compound, symmetry, method, remark, formation energy referenced to the I4/mmm phases of Rh4Cu5 and Rh4Ag5 [meV per atom]
Rh4Cu2Ag3, "Immm, #71", r2SCAN+rVV10, doubtful: it includes the strain energy of another functional's geometry, 40.83